First-principles data

magnesium molybdenum oxide Mg$_{4}$Mo$_{2}$O$_{9}$ [C2/c] | HSE06, on the structure from r2SCAN | ε$_{∞}$: 4.12
CaTeO4 [Pbcn] | r2SCAN meta-GGA | ε$_{∞}$: 3.25 | wavenumber of the lowest optical phonon at the Γ point: 61 cm⁻¹ | frequency of the highest optical mode at the Γ point (LO–TO splitting included): 809 cm⁻¹